Computed values

Crystal, Method, Height h of Ta above the top atoms of the bare surface [Å], Ta off-centering distance [Å], Ta–Mo NN distance [Å], net Bader charge of Ta [e], max. host atom displacement [Å]
Mo(111) slab with a single Ta-for-Mo substitution at 0.7 Å depth, rev-vdW-DF2, -0.65, 0.08, 2.69, 0.33, 0.09